Relaxed structures from a DFT study of interstitial Ni at the perfect screw dislocation in GaAs (F-43m)

They can include metastable forms and reference structures, such as a clean host or a free molecule. Learned potentials proposed many of the starting structures, and made any amorphous part.

The defect in the dipole's cell (As288Ga288Ni), relaxed in r2SCAN:
577
Lattice="21.2493 -19.6576 2.0034 20.655 19.6576 -2.0062 0 0 16.0337" pbc="T T T"
Ga 30.107 10.228 -0.972
As 27.778 9.458 -0.756
Ga 13.84 6.891 -0.674
As 13.846 9.345 -0.741
As 25.467 6.176 -0.563
Ga 16.159 10.18 -0.593
Ga 23.125 10.261 -0.568
As 16.157 12.635 -0.554
Ga 25.432 13.556 -0.592
As 18.511 6.124 -0.504
Ga 20.82 6.965 -0.488
As 20.812 9.421 -0.528
As 23.116 12.718 -0.505
Ga 18.466 13.477 -0.469
Ga 18.539 3.672 -0.362
As 18.444 15.93 -0.32
Ga 20.742 16.785 -0.293
Ga 40.734 0.403 0.028
As 20.666 19.235 -0.028
Ga 5.792 0.485 0.113
Ga 29.899 0.474 0.174
Ga 14.12 -2.956 0.381
Ga 27.888 -2.769 0.367
As 5.691 2.926 0.385
Ga 35.981 3.604 0.431
As 33.673 2.726 0.604
Ga 8.005 3.701 0.619
As 11.852 -3.884 0.692
As 8.011 6.169 0.733
As 30.409 -6.919 0.836
Ga 11.81 -6.3 0.772
Ga 31.288 6.944 0.904
As 10.337 9.412 0.984
As 31.291 9.404 0.981
As 9.46 -6.974 1.119
Ga 10.33 6.949 1.063
Ga 32.722 -6.13 1.206
As 28.945 6.234 1.214
Ga 12.67 10.18 1.213
As 32.697 -3.65 1.321
As 12.726 2.786 1.33
Ga 28.946 3.809 1.288
Ga 26.617 10.276 1.291
As 15.018 6.091 1.375
Ga 24.301 6.999 1.445
As 17.326 9.379 1.428
As 24.297 9.454 1.419
As 26.618 12.738 1.363
Ga 14.984 13.453 1.437
Ga 7.042 -2.768 1.528
Ga 15.03 3.634 1.519
As 21.99 6.156 1.523
Ga 17.332 6.923 1.476
Ga 19.638 10.218 1.477
As 19.628 12.673 1.529
Ga 21.937 13.515 1.524
As 4.742 -3.641 1.586
Ga 35.032 -2.924 1.596
As 26.669 2.879 1.576
As 10.711 -0.569 1.659
As 19.708 2.85 1.678
Ga 22.009 3.701 1.663
As 21.902 15.968 1.683
Ni 28.771 -1.014 1.767
As 34.886 -0.479 1.916
Ga 12.943 0.37 1.916
Ga 26.644 0.405 1.864
As 17.498 -0.454 2.02
As 24.363 -0.4 1.986
Ga 2.288 0.441 2.005
Ga 19.79 0.403 1.965
Ga 37.214 0.373 2.01
As 6.959 -0.332 2.096
As 20.012 -16.804 2.294
Ga 22.315 -15.948 2.308
As 22.195 -3.692 2.291
Ga 17.566 -2.905 2.273
Ga 24.498 -2.838 2.335
As 22.291 -13.493 2.444
As 19.92 -6.989 2.442
Ga 22.23 -6.145 2.446
As 15.266 -3.754 2.402
As 37.171 2.814 2.388
Ga 4.538 3.737 2.407
Ga 17.625 -12.746 2.492
Ga 24.603 -12.649 2.517
As 17.618 -10.288 2.543
As 24.604 -10.187 2.546
Ga 19.932 -9.446 2.492
Ga 15.277 -6.208 2.538
As 15.308 -13.589 2.591
As 26.926 -6.863 2.599
Ga 10.611 -2.915 2.612
Ga 26.92 -9.329 2.677
Ga 29.251 -5.984 2.745
As 29.306 -3.444 2.655
As 9.176 3.016 2.721
Ga 32.487 3.625 2.74
Ga 12.965 -9.482 2.758
As 12.967 -7.032 2.772
As 32.477 6.092 2.835
Ga 30.052 0.572 2.993
Ga 30.112 10.242 3.037
Ga 9.076 0.61 3.067
As 11.523 6.113 3.135
As 33.922 -7.026 3.206
Ga 8.289 -6.103 3.188
As 30.139 2.977 3.232
Ga 11.524 3.645 3.228
Ga 13.842 6.92 3.336
Ga 27.782 7 3.27
As 13.834 9.38 3.269
As 27.784 9.457 3.266
As 8.315 -3.631 3.362
Ga 31.603 -2.896 3.42
As 25.466 6.182 3.439
Ga 16.154 10.191 3.414
Ga 23.122 10.253 3.44
Ga 25.428 13.547 3.408
As 18.503 6.113 3.503
Ga 20.814 6.958 3.517
As 20.808 9.413 3.478
As 16.148 12.647 3.453
As 23.114 12.708 3.5
Ga 18.458 13.485 3.541
As 36.227 -3.751 3.58
Ga 3.547 -2.833 3.65
As 16.215 2.81 3.583
Ga 18.526 3.657 3.646
Ga 25.484 3.726 3.551
Ga 38.527 -2.903 3.702
As 23.18 2.887 3.683
As 18.431 15.94 3.692
Ga 20.731 16.792 3.721
As 38.459 -0.452 3.951
As 3.39 -0.394 3.991
As 20.954 -0.426 3.99
As 27.924 -0.379 3.98
Ga 16.26 0.371 3.963
Ga 23.23 0.438 3.955
Ga 40.752 0.404 4.003
As 20.641 19.241 3.995
As 13.932 -0.483 4.067
Ga 5.655 0.442 4.075
Ga 33.918 0.375 4.079
As 23.485 -16.768 4.288
Ga 18.828 -15.999 4.329
As 18.731 -3.729 4.292
Ga 21.03 -2.875 4.262
Ga 18.758 -6.183 4.44
As 25.704 -3.644 4.398
Ga 14.075 -2.928 4.387
As 31.702 -0.566 4.381
As 5.711 2.911 4.394
As 18.802 -13.543 4.474
As 25.766 -13.466 4.527
Ga 21.115 -12.697 4.457
As 21.106 -10.241 4.497
Ga 23.421 -9.399 4.533
As 16.45 -7.024 4.528
As 23.411 -6.943 4.474
Ga 35.993 3.637 4.459
Ga 14.145 -12.768 4.642
Ga 16.455 -9.479 4.564
Ga 25.725 -6.096 4.566
Ga 28.017 -2.788 4.567
As 33.692 2.789 4.647
Ga 28.078 -12.642 4.697
As 14.144 -10.316 4.712
As 28.08 -10.186 4.703
As 11.742 -3.665 4.678
Ga 7.998 3.838 4.678
As 30.408 -6.923 4.832
Ga 11.758 -6.151 4.773
As 7.988 6.261 4.755
Ga 30.402 -9.389 4.924
Ga 31.283 6.93 4.904
As 10.337 9.427 4.987
As 31.288 9.393 4.983
As 9.451 -6.951 5.135
Ga 10.333 6.967 5.065
Ga 32.768 -6.292 5.209
As 28.964 6.144 5.228
As 32.84 -3.881 5.318
Ga 28.965 3.673 5.338
Ga 12.668 10.182 5.256
Ga 26.605 10.284 5.295
As 12.718 2.736 5.367
As 15.011 6.074 5.378
As 17.324 9.376 5.431
As 24.292 9.446 5.427
As 26.601 12.737 5.374
Ga 7.061 -2.81 5.501
Ga 15.025 3.609 5.534
As 21.984 6.156 5.529
Ga 17.326 6.917 5.482
Ga 24.296 6.989 5.451
Ga 19.638 10.218 5.482
As 19.632 12.675 5.532
Ga 14.986 13.445 5.459
Ga 21.943 13.521 5.528
As 4.748 -3.657 5.585
Ga 35.099 -2.951 5.613
As 26.636 2.928 5.575
Ga 9.039 0.558 5.672
As 19.705 2.851 5.682
Ga 22.008 3.703 5.664
As 21.914 15.976 5.684
Ga 19.773 0.401 5.939
Ga 26.666 0.498 5.885
As 17.492 -0.462 5.966
As 35.159 -0.502 5.952
As 6.833 -0.389 6.025
As 24.391 -0.391 5.989
Ga 37.396 0.379 6.027
Ga 12.846 0.329 6.129
Ga 2.281 0.439 6.051
As 20.011 -16.807 6.296
Ga 22.312 -15.958 6.311
As 22.202 -3.685 6.302
Ga 17.555 -2.91 6.267
Ga 24.507 -2.835 6.338
As 15.257 -3.763 6.383
As 37.203 2.813 6.391
Ga 4.533 3.731 6.389
As 22.289 -13.503 6.45
Ga 17.634 -12.732 6.504
Ga 24.6 -12.661 6.526
Ga 19.938 -9.438 6.503
As 19.926 -6.983 6.454
Ga 15.274 -6.217 6.533
Ga 22.237 -6.14 6.455
As 15.321 -13.565 6.613
As 17.625 -10.276 6.556
As 24.591 -10.207 6.554
As 26.904 -6.928 6.609
Ga 12.96 -9.487 6.732
Ga 26.909 -9.383 6.682
As 12.957 -7.032 6.719
As 29.25 -3.681 6.656
As 9.17 2.872 6.652
Ga 29.232 -6.129 6.799
Ga 10.607 -3.016 6.824
Ga 32.44 3.637 6.784
As 32.462 6.102 6.85
As 31.678 -0.601 6.954
Ga 30.107 10.228 7.043
As 10.693 -0.59 7.082
As 11.507 6.107 7.136
Ga 8.268 -6.11 7.208
Ga 31.586 -3.027 7.199
Ga 11.478 3.644 7.202
Ga 27.775 7.01 7.241
As 33.919 -7.026 7.275
As 30.127 2.863 7.327
Ga 13.839 6.888 7.342
As 13.845 9.341 7.275
As 27.778 9.458 7.256
As 8.271 -3.653 7.402
As 25.464 6.183 7.447
Ga 16.158 10.177 7.424
Ga 23.124 10.264 7.444
Ga 25.432 13.556 7.423
As 18.509 6.125 7.511
Ga 20.818 6.967 7.525
As 20.811 9.422 7.487
As 16.157 12.632 7.464
As 23.116 12.72 7.509
Ga 18.466 13.475 7.549
As 36.233 -3.761 7.623
As 16.237 2.817 7.598
Ga 25.477 3.73 7.592
Ga 38.527 -2.908 7.73
Ga 3.563 -2.826 7.651
As 23.17 2.889 7.689
Ga 18.535 3.673 7.652
As 18.446 15.928 7.703
Ga 20.744 16.784 7.727
As 27.785 -0.401 7.937
Ga 33.823 0.323 7.881
Ga 23.201 0.439 7.943
As 38.466 -0.46 8.025
As 3.488 -0.382 8.005
As 20.912 -0.421 7.989
Ga 16.42 0.381 7.964
Ga 40.743 0.403 8.046
As 20.668 19.233 7.992
As 14.181 -0.505 8.053
Ga 5.791 0.483 8.129
As 23.476 -16.767 8.3
Ga 18.844 -15.987 8.34
As 18.716 -3.722 8.296
Ga 21.016 -2.87 8.264
Ga 29.99 0.551 8.307
Ga 18.749 -6.178 8.446
As 25.695 -3.658 8.404
Ga 14.117 -2.955 8.396
As 5.689 2.923 8.402
As 18.812 -13.536 8.482
As 25.765 -13.471 8.54
Ga 21.122 -12.695 8.464
As 21.109 -10.241 8.505
Ga 23.422 -9.402 8.543
As 16.437 -7.016 8.537
As 23.41 -6.947 8.483
Ga 28.01 -2.817 8.518
Ga 35.985 3.608 8.45
Ga 16.446 -9.473 8.574
Ga 25.726 -6.112 8.572
As 33.679 2.733 8.623
Ga 8.004 3.697 8.637
Ga 14.133 -12.749 8.655
Ga 28.072 -12.63 8.743
As 14.125 -10.286 8.721
As 28.078 -10.182 8.732
As 11.85 -3.884 8.708
Ga 11.81 -6.3 8.788
As 8.01 6.162 8.75
As 30.412 -6.959 8.869
Ga 31.289 6.952 8.92
Ga 30.414 -9.419 8.954
As 10.339 9.396 9.006
As 31.292 9.41 8.998
As 9.459 -6.973 9.135
Ga 10.332 6.937 9.082
Ga 32.722 -6.161 9.227
As 28.942 6.25 9.227
Ga 12.67 10.169 9.234
As 32.714 -3.682 9.333
As 12.725 2.787 9.347
Ga 28.952 3.828 9.3
Ga 26.619 10.275 9.305
As 15.017 6.091 9.393
As 17.326 9.378 9.446
As 24.295 9.462 9.432
As 26.618 12.738 9.379
Ga 7.042 -2.768 9.545
Ga 15.029 3.634 9.537
As 21.988 6.16 9.537
Ga 17.332 6.922 9.493
Ga 24.296 7.01 9.453
Ga 19.639 10.217 9.494
As 19.629 12.672 9.547
Ga 14.985 13.446 9.455
Ga 21.938 13.514 9.541
As 4.742 -3.641 9.603
Ga 35.043 -2.932 9.615
As 26.66 2.906 9.581
As 10.711 -0.568 9.675
As 19.703 2.853 9.692
Ga 22.004 3.706 9.673
As 21.904 15.966 9.702
As 34.915 -0.487 9.932
Ga 12.943 0.371 9.932
Ga 26.601 0.434 9.878
As 17.486 -0.454 10.036
As 24.33 -0.395 9.988
Ga 2.289 0.439 10.024
Ga 19.773 0.406 9.979
Ga 37.233 0.373 10.027
As 6.959 -0.332 10.113
As 20.013 -16.805 10.311
Ga 22.315 -15.951 10.326
As 22.189 -3.692 10.301
Ga 17.56 -2.905 10.287
Ga 24.489 -2.835 10.336
As 15.262 -3.754 10.418
As 37.174 2.813 10.406
Ga 4.537 3.732 10.425
As 22.287 -13.498 10.462
Ga 17.628 -12.744 10.509
Ga 24.597 -12.66 10.535
Ga 19.933 -9.445 10.508
As 19.92 -6.989 10.457
Ga 22.229 -6.145 10.46
As 15.312 -13.585 10.608
As 17.619 -10.286 10.559
As 24.594 -10.202 10.563
As 26.911 -6.905 10.622
Ga 15.277 -6.207 10.554
As 29.268 -3.627 10.646
Ga 10.611 -2.915 10.628
Ga 26.907 -9.36 10.696
As 9.176 3.015 10.739
Ga 12.966 -9.479 10.776
As 12.967 -7.029 10.789
Ga 29.242 -6.098 10.805
Ga 32.481 3.635 10.758
Ga 30.036 0.604 10.894
As 32.478 6.1 10.851
Ga 9.077 0.61 11.085
Ga 30.113 10.246 11.055
As 33.925 -7.039 11.228
Ga 8.29 -6.102 11.204
Ga 11.524 3.643 11.249
As 11.523 6.111 11.157
As 30.132 3.005 11.258
Ga 27.783 7.007 11.287
As 13.834 9.378 11.291
As 27.785 9.462 11.285
As 8.315 -3.631 11.379
Ga 31.574 -2.925 11.383
As 25.46 6.209 11.449
Ga 13.842 6.917 11.356
Ga 16.155 10.189 11.433
Ga 25.429 13.546 11.425
Ga 25.47 3.764 11.544
As 18.504 6.113 11.521
Ga 20.815 6.958 11.534
As 20.809 9.413 11.496
Ga 23.123 10.252 11.458
As 16.149 12.645 11.472
As 23.116 12.708 11.518
As 36.223 -3.758 11.603
As 16.216 2.81 11.601
Ga 18.459 13.484 11.559
Ga 38.524 -2.907 11.723
Ga 3.548 -2.834 11.668
As 23.175 2.896 11.693
Ga 18.526 3.658 11.665
As 18.43 15.939 11.711
Ga 20.73 16.791 11.739
As 27.911 -0.346 11.85
As 38.461 -0.456 11.973
As 3.39 -0.394 12.011
As 20.937 -0.424 12.001
Ga 16.259 0.372 11.984
Ga 23.205 0.446 11.959
Ga 40.752 0.402 12.024
As 20.641 19.24 12.016
As 13.932 -0.482 12.085
Ga 5.656 0.441 12.094
Ga 33.908 0.36 12.069
As 23.484 -16.77 12.306
Ga 18.829 -15.999 12.347
As 18.724 -3.729 12.305
Ga 21.019 -2.873 12.27
As 31.675 -0.581 12.292
As 25.687 -3.638 12.401
Ga 14.075 -2.927 12.405
As 5.712 2.91 12.413
As 18.802 -13.542 12.492
As 25.763 -13.472 12.545
Ga 21.115 -12.697 12.475
As 21.105 -10.241 12.515
As 16.449 -7.024 12.544
As 23.408 -6.941 12.489
Ga 18.757 -6.182 12.455
Ga 27.993 -2.778 12.484
Ga 35.985 3.629 12.474
Ga 16.456 -9.478 12.581
Ga 23.419 -9.399 12.551
Ga 25.723 -6.098 12.579
Ga 14.147 -12.765 12.658
Ga 28.076 -12.653 12.716
As 14.145 -10.313 12.729
As 28.077 -10.201 12.722
As 11.743 -3.664 12.695
As 33.681 2.775 12.658
Ga 7.999 3.837 12.698
Ga 11.759 -6.149 12.79
As 7.989 6.26 12.775
As 30.413 -6.97 12.869
Ga 31.284 6.935 12.921
Ga 30.403 -9.423 12.954
As 10.338 9.424 13.017
As 31.289 9.396 13.001
Ga 10.334 6.964 13.09
As 9.451 -6.948 13.153
Ga 32.765 -6.299 13.224
As 32.795 -3.886 13.32
As 28.965 6.157 13.252
Ga 12.668 10.187 13.275
Ga 26.606 10.284 13.315
As 12.719 2.736 13.386
Ga 28.967 3.69 13.359
As 15.013 6.073 13.398
As 17.326 9.375 13.449
As 24.293 9.447 13.447
As 26.602 12.737 13.392
Ga 7.062 -2.811 13.519
As 21.985 6.157 13.548
Ga 17.328 6.917 13.501
Ga 24.296 6.99 13.476
Ga 19.639 10.217 13.5
Ga 14.985 13.448 13.476
Ga 21.944 13.519 13.546
As 4.75 -3.658 13.603
Ga 35.067 -2.961 13.622
As 26.623 2.992 13.57
Ga 15.027 3.609 13.553
As 19.633 12.674 13.55
Ga 9.041 0.557 13.69
Ga 26.641 0.576 13.691
As 19.709 2.851 13.701
Ga 22.011 3.705 13.681
As 21.915 15.975 13.701
As 17.496 -0.461 13.987
As 35.132 -0.51 13.961
As 6.834 -0.389 14.043
As 24.398 -0.376 13.974
Ga 19.778 0.401 13.963
Ga 37.376 0.371 14.041
Ga 12.847 0.329 14.149
Ga 2.281 0.44 14.069
As 20.01 -16.809 14.315
Ga 22.312 -15.959 14.328
As 22.187 -3.68 14.308
Ga 17.557 -2.909 14.285
Ga 24.485 -2.824 14.334
As 15.259 -3.762 14.4
As 37.197 2.807 14.407
Ga 4.534 3.734 14.407
As 22.288 -13.504 14.468
Ga 17.63 -12.736 14.521
Ga 24.599 -12.662 14.543
Ga 19.936 -9.439 14.52
As 19.923 -6.982 14.47
Ga 22.233 -6.137 14.469
As 15.316 -13.571 14.629
As 17.622 -10.279 14.573
As 24.589 -10.208 14.571
As 26.898 -6.928 14.621
Ga 15.275 -6.216 14.55
As 29.216 -3.657 14.615
Ga 12.961 -9.485 14.749
Ga 26.907 -9.384 14.696
As 12.958 -7.03 14.737
As 9.171 2.872 14.671
Ga 29.218 -6.11 14.794
Ga 10.609 -3.016 14.842
Ga 32.427 3.618 14.799
As 31.639 -0.594 14.879
As 32.453 6.088 14.865
As 10.694 -0.59 15.1
Ga 8.269 -6.11 15.226
Ga 31.552 -3.009 15.207
Ga 11.479 3.644 15.222
As 11.508 6.107 15.157
As 33.918 -7.02 15.294
Ga 27.776 7.01 15.267
As 8.272 -3.653 15.42
As 30.107 2.833 15.356
As 36.217 -3.758 15.634
As 16.24 2.816 15.616
Ga 25.479 3.72 15.626
Ga 38.515 -2.907 15.744
Ga 3.564 -2.826 15.668
As 23.173 2.887 15.709
As 27.624 -0.377 15.783
Ga 33.785 0.319 15.883
As 38.452 -0.46 16.041
As 3.49 -0.381 16.022
As 20.937 -0.419 16.007
Ga 16.424 0.38 15.985
Ga 23.236 0.439 15.964
As 14.184 -0.505 16.072
As 23.478 -16.766 16.318
As 18.72 -3.721 16.315
Ga 21.022 -2.868 16.285
Ga 18.839 -15.991 16.356
As 25.633 -3.673 16.398
As 18.809 -13.539 16.499
Ga 21.119 -12.698 16.481
As 21.106 -10.244 16.522
As 23.4 -6.952 16.498
Ga 18.749 -6.178 16.464
As 25.768 -13.467 16.557
Ga 16.444 -9.476 16.591
Ga 23.418 -9.404 16.56
As 16.437 -7.018 16.554
Ga 25.712 -6.12 16.582
Ga 14.126 -12.758 16.671
As 14.122 -10.292 16.737
As 28.08 -10.171 16.748
Ga 28.074 -12.622 16.761
Ga 30.409 -9.39 16.971
